DFT results

## F3P in #40, under biaxial strain of +1.5% in the (100) plane, other dimensions fixed
PBEsol+D3 results
calculated band gap: 5.78 eV